Q: What does r2SCAN give for Fe4Co5Al3 (Imm2)?
A: The density of electronic states g(E) within roughly 0.4 eV on either side of the Fermi level is 0.514 states/eV per atom, the near-EF spin polarization is -30.54 %, the highest Γ-point phonon frequency of the simulation cell is 377.8 cm-1, the highest spin magnetic moment among all atomic sites is 2.922 μB and the formation energy referenced to the Fm-3m phases of Fe3Al and Co3Al is -135.5 meV atom⁻¹.

Task: estimate the LDA result for the (110) surface of MnGa2O4 (C2/m) (8.6 Å film) (remark: not the ground state; doubtful: the gap is so narrow that the bands may be crossed or inverted).
Answer: calculated energy gap 0.1 eV

Q: What does WC give for the (001) surface plane of Cs2HgF4 (I4/mmm) (7.1 Å slab) (remark: doubtful: it includes the strain energy of another functional's geometry)?
A: The E_surf is 0.2 J/m2.

Task: estimate the r2SCAN result for an aluminum substitutional on gallium (next to 4 P) in In5Ga2P6As (R3m) (1 out of 6).
Answer: a-axis length 4.104 Å, c 70.66 Å, ⟨d⟩ from the doped site to its 4 NNs 2.440 Å and lattice volume change on a per-atom basis 0.005 %

Q: What does HISS give for a neutral rhodium vacancy (6-fold site) in Ba3Rh7B2 (C2/m) (36-atom supercell)?
A: The density of electronic states g(E) within roughly 0.4 eV on either side of the Fermi level is 0.415 states/eV per atom.

Task: estimate the PBEsol+U result for GdMnSb2O8 (P2).
Answer: net magnetization 0.9 μ_B/atom

Task: estimate the HSE06 result for an yttrium substitutional on barium in Ba6Pt2Au (P-31m) (1 out of 18).
Answer: density of electronic states g(E) within roughly 0.4 eV on either side of the Fermi level 0.610 states/eV per atom

Q: What does HSE06 give for CoMnS3 (P21/m)?
A: The net magnetization is 0.8 μ_B/atom.

Q: What does r2SCAN give for a palladium substitutional on copper (next to 1 Al and 7 Zn) in Cu6Zn5Al (C2/m) (1 out of 18)?
A: The density of electronic states g(E) within roughly 0.4 eV on either side of the Fermi level is 0.226 states/eV per atom.

Task: estimate the PBEsol result for a lead substitutional on indium (site 2 of 3) in In3Al3P5As (P1) (1 out of 6).
Answer: substitution energy 1.4 eV

Task: estimate the r2SCAN+SOC result for the (001) surface plane of HfAs (Cmcm) (4.4 Å slab) (remark: doubtful: so small a gap may close between the k-points).
Answer: calculated energy gap 0.0 eV

Q: What does MN12-SX give for Fr2As3 (Fmmm)?
A: The calculated energy gap is 0.7 eV.

Q: What does HSE06 give for LaSc3O6 (R3)?
A: The calculated energy gap is 6.1 eV.

Task: estimate the LDA result for a neutral ruthenium vacancy in pyrite-type RuSe2 (24-atom simulation cell, Se-rich chemical potentials) (remark: doubtful: it includes the strain energy of another functional's geometry).
Answer: formation enthalpy 1.2 eV

Q: What does HSE06 give for the (110) surface plane of Rb2TiBr4I2 (C2/m) (12.4 Å slab)?
A: The ionization energy is 6.6 eV.

Q: What does r2SCAN give for Sc6SiSe3S2 (C2/m)?
A: The calculated energy gap is 0.0 eV.

Q: What does r2SCAN give for the (110) surface plane of Nb5Cu (P4/mmm) (9.3 Å slab)?
A: The electron work function is 4.5 eV.

Q: What does PBEsol give for BaAgF5 (P-1)?
A: The Voigt–Reuss–Hill shear modulus is 14.04 GPa, the modulus of elasticity (Hill average) is 35.17 GPa, the polycrystalline Poisson's ratio ν (Hill average) is 0.253, the polycrystalline longitudinal sound velocity is 2.889 km s⁻¹ and the speed of sound (shear waves, polycrystal) is 1.663 km s⁻¹.

Q: What does HSE06 give for NdPdPb2 (Cmcm)?
A: The net magnetization is 0.8 μ_B/atom.

Q: What does PBEsol give for a tantalum substitutional on uranium in UNCl (P4/nmm) (1 out of 8)?
A: The total spin magnetic moment of the cell is 15 μB and the highest spin magnetic moment among all atomic sites is 1.598 μB.

Task: estimate the HSE06+D3 result for a sheet of Sn2WMo2S10 (Cm) (2 layers).
Answer: EA 5.3 eV

Task: estimate the HSE06 result for the (010) surface plane of Ga2Al3AsSb4 (Cm) (4.3 Å slab).
Answer: E_surf 0.5 J/m2

Task: estimate the HISS result for the (11-20) surface of ilmenite NiTiO3 (R-3) (5.0 Å film) (remark: not the ground state).
Answer: net magnetization 0.4 μ_B/atom

Q: What does r2SCAN+rVV10 give for a neutral aluminum antisite on the copper site in PtNi2CuAl4 (Pmmm) (32-atom supercell)?
A: The density of electronic states g(E) within roughly 0.4 eV on either side of the Fermi level is 0.278 states/eV per atom.

Q: What does rev-vdW-DF2 give for Pb substituting for Sn (site 6 of 8) in Au5Cu3Sn8 (P3m1) (1 in 24) (remark: doubtful: it includes the strain energy of another functional's geometry)?
A: The substitution energy is 0.3 eV.

Task: estimate the SOGGA result for a neutral silver vacancy (14-fold site) in Mg3Ag4Al (R-3m) (32-atom supercell).
Answer: density of electronic states g(E) within roughly 0.4 eV on either side of the Fermi level 0.286 states/eV per atom

Task: estimate the r2SCAN result for an yttrium substitutional on zirconium in Zr3Ta2Ge3 (P63/mcm) (1 out of 12).
Answer: a-axis length 7.935 Å, c 5.454 Å, ⟨d⟩ from the doped site to its 15 NNs 3.228 Å and lattice volume change on a per-atom basis 0.921 %

Task: estimate the PBEsol result for InTaO3 (C2/m).
Answer: B0 35 GPa

Task: estimate the r2SCAN result for the (11-20) surface of MoRu2Co (P-6m2) (5.4 Å film).
Answer: density of electronic states g(E) within roughly 0.2 eV on either side of the Fermi level 0.932 states/eV per atom, near-EF spin polarization -16.03 % and highest spin magnetic moment among all atomic sites 2.196 μB

Q: What does r2SCAN+rVV10 give for a neutral chromium vacancy in Ti2Cr2CN3 (R-3m) (32-atom supercell)?
A: The density of electronic states g(E) within roughly 0.4 eV on either side of the Fermi level is 0.408 states/eV per atom, the near-EF spin polarization is 26.51 %, the total spin magnetic moment of the cell is 14.82 μB and the highest spin magnetic moment among all atomic sites is 2.284 μB.

Task: estimate the SG4 result for the (010) surface plane of La8CuSn2 (P-1) (6.4 Å slab) (remark: doubtful: it includes the strain energy of another functional's geometry).
Answer: E_surf 0.9 J/m2

Task: estimate the r2SCAN result for CoNiCu2 (P-6m2).
Answer: density of electronic states g(E) within roughly 0.4 eV on either side of the Fermi level 0.766 states/eV per atom, near-EF spin polarization -42.34 % and highest spin magnetic moment among all atomic sites 1.936 μB